Simulation summary

With r2SCAN, we obtain for the (01-11) surface plane of trigonal TbFe2Al (#164) a surface energy σ of 1.57 J/m2.
Calculations on the (201) surface of PrPd2Si (Pnma) with r2SCAN yield a work function of 3.64 eV.
Calculations on cubic Cu3Ru4O12 (#204) with r2SCAN yield a modulus of rigidity of 109 GPa and an elastic modulus (E) of 284 GPa.
Calculations on the (331) surface plane of cubic Co2TiSi (#225) with r2SCAN yield a work function of 3.88 eV.
In the lab, BaAl2O4 (hexagonal, P63) shows a formation enthalpy of -3.4412 eV/atom (298 K). With r2SCAN, we obtain for hexagonal BaAl2O4 (P63) a formation energy from the elements of -3.33 eV per atom.
With r2SCAN, we obtain for Ni4Ta2O9 (Pbcn) a ρ of 7.79 g/cc, a decomposition energy (negative if stable) of 14 meV per atom and a cohesive energy of the solid of 6.08 eV per atom.
With HSE06, we obtain for CaAs2O6 (P-31m) a theoretical E_gap of 5.71 eV.
Calculations on tetragonal Fe3Co (#123) with r2SCAN, Reuss's bound at 300 K yield a r2SCAN Reuss-averaged bulk modulus at 300 K of 184.1 GPa.
Calculations on Rb2VO3 (Cmce) with HSE06 yield a theoretical E_gap of 2.79 eV.
With r2SCAN+rVV10, we obtain for orthorhombic Ag2PdO2 (#71) a ρ of 8.79 g/cc, a decomposition energy (negative if stable) of 30 meV per atom and a cohesive energy of the solid of 3.62 eV per atom.
Calculations on orthorhombic CuSbSe (#31) with vdW-DF-cx yield a V/N of 20.9 Å³/atom.
With harmonic phonons (r2SCAN, with PBEsol+U's Born charges), we obtain for monoclinic Mg5VO6 (#12) (element: V) a r2SCAN wavenumber of the lowest Γ-point optical phonon (negative when imaginary) of 269 cm^-1, a highest q = 0 phonon frequency from the analytic part of the r2SCAN dynamical matrix of 585 cm^-1, a minimum r2SCAN phonon frequency at cell-doubling zone-boundary points (negative if imaginary) of 171 cm^-1, a max. imag. phonon freq. (r2SCAN, listed as negative, 0 if none) of 0 cm^-1, an ω_max (r2SCAN) of 686 cm^-1 and an avg. phonon freq. (DFT, r2SCAN) of 390 cm^-1.
As measured, AlN (P63mc) has a density of 3.3 g/cm³ (wurtzite, 298 K) and a cohesive energy of 5.76 eV per atom (heats of formation). Calculations on wurtzite aluminium nitride with r2SCAN yield a ρ of 3.28 g/cc, a decomposition energy (negative if stable) of -1634 meV per atom and a cohesive energy of the solid of 5.83 eV per atom.
With r2SCAN, we obtain for tetragonal Cu2AlBSe4 (#82) a V/N of 19.2 Å³/atom.
Calculations on CdGa4P4S (R3m) with HSE06 yield a theoretical Eg (direct) of 2.36 eV.
With r2SCAN, we obtain for the (010) surface plane of monoclinic Cu2CdSiTeS3 (#8) a surface energy σ of 0.48 J/m2.